DFT results

| compound | symmetry | functional | optical reflectivity R at 450 nm [%] | optical reflectivity R at 550 nm [%] | optical reflectivity R at 633 nm [%] | optical reflectivity R at 650 nm [%] |
|---|---|---|---|---|---|---|
| BaCu2Sb3 | #139 | r2SCAN+rVV10 | 45 | 53 | 53 | 55 |
| SrSc(BO3)2 | R-3 | r2SCAN | 5 | 2 | 5 | 5 |
| Gd2AuAl6Si4 | R-3m | r2SCAN | 48 | 47 | 49 | 49 |
| Rh3ZnGa2 | #123 | r2SCAN | 49 | 49 | 49 | 49 |
| YZn11Ge | C2/m | r2SCAN | 71 | 71 | 70 | 69 |
| Ti4Fe5Al | #123 | r2SCAN | 59 | 58 | 56 | 56 |
| MnFe2SnN | #123 | r2SCAN | 51 | 52 | 53 | 53 |
| rock-salt LuBi | Fm-3m | r2SCAN+rVV10 | 42 | 43 | 43 | 43 |
| Sr2Pd3ZnAs4 | P-4m2 | r2SCAN | 29 | 34 | 47 | 50 |
| CaZn2Sn2 | #129 | r2SCAN | 61 | 59 | 54 | 53 |
| MgRuIr6 | #123 | r2SCAN | 74 | 75 | 74 | 74 |
| Ir2AuIn4 | #166 | r2SCAN | 56 | 54 | 57 | 58 |